Computed values

Crystal  Symmetry  Case  Theory  Remark  Result
paratellurite (TeO2)  -  K replacing Te (KTe)  r²SCAN with HSE06 band edges  such peaks were too low in GaN  PL band maximum ħω_max for radiative capture of a CBM electron in charge state +1 1.49 eV
gaseous Si(OMe)3(acac)  -  name: (acetylacetonato)trimethoxysilane  ωB97M-V//ωB97X-D3(BJ)  not checked against measurements  vertical ionisation energy (VIE) 9.08 eV; adiabatic ionisation energy 8.06 eV; EA_vert 0.15 eV; adiabatic electron affinity (EA_a) 0.78 eV; anion vertical electron detachment energy (VEDE) 1.24 eV
hydroxylated bixbyite In2O3(111) bearing 3.4 bridging OH groups per nm²  -  reaction O-H* + SiH2Cl2 → O-SiH2Cl* + HCl (first ligand exchange), in-plane supercell area of 1.78 nm²  rev-vdW-DF2//r²SCAN+rVV10  not checked against measurements; includes a rearrangement of the surface  adsorption energy E_ads of the reactant (negative = exothermic) -1.42 eV
monoclinic HfO2  -  Se replacing O (SeO), charge +1, spin 1/2, on the O site with 3 Hf at a mean 2.08 Å, about C1 symmetry, nucleus: O with 3 Hf at 2.08 to 2.16 Å, 3.02 Å from the atom with the most spin  PBEsol on HSE06 geometries  this charge is never the stable one  isotropic ¹⁷O hyperfine constant A_iso -5.85 MHz; ¹⁷O anisotropic hfi parameter (A∥ − a)/2 -4.09 MHz; ¹⁷O NQCC 1.54 MHz; Voronoi spin population of the atom 0.030 electrons
amorphous In-Ga-Zn oxide (In:Ga:Zn = 1:3:6)  -  O atom (bonded to 1 In and 3 Zn at 1.95 to 2.09 Å), defect-free, quenched sample 6  r²SCAN with semicore states  such values missed their lab check; a learned potential made the glass  C_Q(¹⁷O) -2.85 MHz
indium gallium oxide (amorphous, 1 In per 5 Ga)  -  Ga atom (neighbours O at 1.84, 1.84, 1.85 and 1.87 Å; nearest metal Ga at 3.06 Å; 4.77 Å from the defect) at an O vacancy with one H 3.1 Å away (charge 0; as a hydroxyl; the missing O was bonded to 1 In and 2 Ga; the metals nearest to the vacant site are Ga at 1.5 Å, Ga at 1.5 Å, Ga at 3.0 Å, In at 3.0 Å and In at 3.4 Å)  r2SCAN meta-GGA  a learned potential made the glass; this form is never the stable one in HSE06  Ns↑ − Ns↓ in the atom's PAW sphere 0.007 electrons; spin-up minus spin-down p occupancy of the atom's PAW sphere 0.003 electrons; spin-up minus spin-down d occupation in the atom's PAW sphere 0.001 electrons
Si0.5Ge0.5(100)-(2 × 1) with singly H-capped dimer atoms and 0.8 × 10¹⁴ cm⁻² of added O  -  recoil ejection of SiHO from the surface, kick along the outward normal to the group SiHO as a whole with ligands that it shared with its neighbours, which has 1 Si-Si, 1 Si-Ge and 1 O-Si bonds to the surface and whose Si lies 1.38 Å below the highest atom, 1.22 nm² cell at 0 K, one trajectory after a recoil of 10.59 eV  r²SCAN molecular dynamics  -  outward normal displacement Δz of SiHO at 8.12 fs 0.530 angstrom; outward normal displacement Δz of SiHO at 17.01 fs 1.03 angstrom; outward normal displacement Δz of SiHO at 27.51 fs 1.51 angstrom; outward normal displacement Δz of SiHO at 41.01 fs 2.04 angstrom; outward normal displacement Δz of SiHO at 54.51 fs 2.52 angstrom; outward normal displacement Δz of SiHO at 71.01 fs 3.02 angstrom
Ti3SiC2  P6_3/mmc, no. 194  Sc replacing Ti (ScTi), most favorable crystallographically distinct site  optB86b-vdW on r²SCAN geometries  not checked against measurements  dissolution energy of Sc with elemental bulk Sc and Ti as reference states 0.56 eV
Ti  P63/mmc  interstitial Cl, under 1 bar of Cl2, if no compound forms  r2SCAN meta-GGA  not checked against measurements; beyond the dilute limit, so only a formal value  log10 of the equilibrium concentration of dissolved Cl in atoms per host atom at 100 °C 3.7; log10 of the equilibrium concentration of dissolved Cl in atoms per host atom at 400 °C -0.2; log10 of the equilibrium concentration of dissolved Cl in atoms per host atom at 800 °C -1.9
amorphous 1:3:2 indium-gallium-zinc oxide  -  O atom (bonded to 1 In and 2 Ga; 3.33 Å from the defect) at an O vacancy with one H 2.6 Å away (charge -1; as H on metal; the missing O was bonded to 1 Ga and 3 Zn; the metals nearest to the vacant site are Ga at 1.5 Å, Zn at 1.7 Å, Zn at 1.8 Å, Zn at 3.0 Å and Ga at 3.3 Å)  r2SCAN meta-GGA  such values missed their lab check; a learned potential made the glass; metals trap two of the electrons, and in HSE06 such forms are almost never as stable as charge +1  C_Q(¹⁷O) 4.39 MHz; quadrupolar asymmetry 0.44
gas-phase conversion of RuOClF3 to RuOCl2F2 via protonolysis by HCl with release of HF  -  -  ωB97X-D3(BJ)  -  entropy of activation at 298 K with respect to the free reactants (singlet channel, 1 bar standard state) -153.6 J/(mol K); ZPVE term in the enthalpy barrier for the singlet channel with respect to infinitely separated reactants 0.3 kJ/mol
GaAlAs2 (space group P-4m2) in which Se replaces 1.56% of the As atoms (3.4×10²⁰ cm⁻³)  -  ordered alloy phase, periodic dopants in the neutral charge state, undoped r2SCAN lattice vectors, spin-orbit effects omitted  LAK on r²SCAN geometries  not checked against measurements; the sampled k-points may miss some valleys  Fermi level position above the CBM 0.309 eV
indium zinc oxide (amorphous, 5 In per 1 Zn)  -  In atom (bonded to 6 O; 2.57 Å from the defect) at interstitial H (charge -1; as a hydroxyl; nearest metals In at 2.5 Å, In at 2.6 Å, In at 2.6 Å, In at 2.8 Å and In at 2.9 Å)  r2SCAN meta-GGA  not checked against measurements; a learned potential made the glass; it may ionize in a larger cell; metals trap two of the electrons, and in HSE06 such forms are almost never as stable as charge +1; without the cell's charged background, about 0.2 eV higher per unit of positive charge; with the core hole its sign may differ  initial-state chemical shift of the In 1s binding energy from its mean in the defect-free film 0.07 eV; change in the atom's initial-state In 1s binding energy on introducing the defect 0.43 eV
extra N atom at an interstitial site near the SiO2/Si3N4 interface  -  z = 1.2 Å into a-SiO2 (z = 0 at interface 1), nearest bonded atoms 1 N at q = +3 and 3 Si at q = -3  r2SCAN meta-GGA  one site in one model; includes a wider rearrangement of the stack; the defect moves or rebonds away from this site; its depth differs with its charge; the same calculation in HSE06 missed its lab check  U_eff (q = -1) 1.87 eV
amorphous InGaZnO4 (cooled at 3 K/ps)  -  Zn atom (bonded to 4 O; 3.96 Å from the defect) at an O vacancy with one H 2.9 Å away (charge -1; as H on metal; the missing O was bonded to 3 In; the metals nearest to the vacant site are In at 1.9 Å, In at 1.9 Å, In at 2.0 Å, Zn at 2.9 Å and Ga at 3.5 Å)  HSE06 on r²SCAN geometries  such values missed their lab check; a learned potential made the glass; metals trap two of the electrons, and in HSE06 such forms are almost never as stable as charge +1; includes a lasting rearrangement of the glass  ⁶⁷Zn NMR quadrupolar coupling parameter C_Q 20.2 MHz
Si  Fd-3m  interstitial He at the Lomer edge dislocation, Burgers vector 1/2⟨110⟩, line along ⟨110⟩, glide plane (001), core structure: 5/7 ring, one defect per 15.4 Å of line  r2SCAN meta-GGA  this method missed its lab check; the crystal between the cell's cores is strongly sheared  segregation energy to the dislocation for charge state 0, sign chosen so that positive means attraction 0.70 eV
amorphous In-Zn oxide (In:Zn = 1:3)  -  O atom (bonded to 2 In and 2 Zn; 3.71 Å from the defect) at an O vacancy (charge +2; the missing O was bonded to 1 In and 3 Zn; nearest metals Zn at 2.3 Å, Zn at 2.3 Å, Zn at 2.5 Å, In at 2.5 Å and Zn at 3.1 Å)  r2SCAN meta-GGA  not checked against measurements; a learned potential made the glass; includes a lasting rearrangement of the glass; without the cell's charged background, about 0.2 eV higher per unit of positive charge; with the core hole its sign may differ  initial-state chemical shift of the O 1s binding energy from its mean in the defect-free film -0.37 eV; change in the atom's initial-state O 1s binding energy on introducing the defect -0.05 eV
amorphous 4:2:3 indium-gallium-zinc oxide  -  In atom (bonded to 6 O; 3.61 Å from the defect) at an O vacancy holding one H (charge -1; as H on metal; the missing O was bonded to 2 In and 1 Ga; nearest metals In at 1.8 Å, In at 1.8 Å, Ga at 2.1 Å, In at 3.1 Å and Ga at 3.2 Å)  HSE06 on r²SCAN geometries  such values missed their lab check, which had only other elements; a learned potential made the glass; it may ionize in a larger cell; metals trap two of the electrons, and in HSE06 such forms are almost never as stable as charge +1  ¹¹⁵In C_Q 236 MHz
Pt on Mo's site in amorphous MoN  -  mean over sites  r2SCAN meta-GGA  not checked against measurements; a learned potential made the glass; only 1 site gave a value; sites were chosen for an easy hop of the host's atom  binding energy to a neighboring Mo vacancy (positive = attractive) 0.95 eV; vacancy-mechanism activation energy referenced to Mo self-diffusion, ΔEm − Eb with Eb positive for attraction -1.75 eV
I41/amd TiO2 (anatase) as a freestanding (101) slab 6 cation layers thick  -  2×1 supercell, non-passivated, 2 Nd_Ti and 1 V_O in each 39 Å² cell, dopants placed in the outermost cation layer  r²SCAN+rVV10  not checked against measurements  ⟨ECoN⟩ of Nd 5.3; average bond length d_avg at the Nd site 2.333 angstrom; avg. Nd partial charge (Bader) 2.19 e; min. Nd–Nd pair distance 3.64 angstrom; minimum distance between Nd and the oxygen vacancy 0.40 angstrom; avg. bond-vector change (far from dopants) 0.02 angstrom
monoclinic Ga2O3  -  Ca–Cl defect pair (CaGa–ClO), charge +1, spin 1/2, on the O site with 3 Ga at a mean 1.91 Å and the Ga site with 6 O at a mean 2.00 Å, about C1 symmetry, nucleus: Ga with 4 O at 1.81 to 1.91 Å, 1.91 Å from the atom with the most spin  HSE06 hybrid DFT  the isotropic part lacks core polarization  isotropic hf interaction constant a of ⁶⁹Ga -80.4 MHz; Ga-69 dipolar hyperfine constant A_dip (A∥ = A_iso + 2A_dip) 2.18 MHz
bare β-Si3N4 (10-10) surface  -  surface Si atom (bonded to 3 N, and to N of the adsorbate; 0.3 Å above the adsorbate-free surface's top heavy atom) beside intact adsorbed HNMe2, coverage = 0.76/nm2  r²SCAN on r²SCAN+rVV10 geometries  a bond of the surface opens  Bader atomic charge q(Si) in the electronic ground state 3.08 e; net Bader charge of the core-ionized silicon atom, core-hole charge included 3.07 e
bare, unpassivated (001) surface of the C54 polymorph of TiSi2  -  C atom (bonded to H, N and 2 C; one of 2 alike) of intact adsorbed SiH3(NiPr2), coverage = 0.64/nm2  PBEsol ΔSCF on r²SCAN+rVV10 geometries  not checked against measurements; the thin slab distorts; the surface is metastable, as it has a lower form; a bond of the surface opens; the hole is probably overscreened in this small cell; a charge-transfer final state, so the main line may lie higher  core-level C 1s binding-energy shift (relative to C bonded to H, N and 2 C in gaseous SiH3(NiPr2), after adding the adsorbate-free surface's work function) -1.41 eV
amorphous In-Ga-Zn oxide (In:Ga:Zn = 10:1:1)  -  In atom (neighbours O at 2.11, 2.14, 2.15, 2.25 and 2.31 Å; H at 1.87 Å; nearest metal In at 2.95 Å; 1.87 Å from the defect) at interstitial H (charge -1; as H on metal; nearest metals In at 1.9 Å, In at 2.2 Å, Ga at 2.9 Å, Zn at 2.9 Å and In at 3.1 Å)  HSE06 on r²SCAN geometries  such values missed their lab check, which had only other elements; a learned potential made the glass; usually not the lowest form at this charge; the sign means little, as η is near 1  ¹¹⁵In C_Q 233 MHz; quadrupolar asymmetry 0.99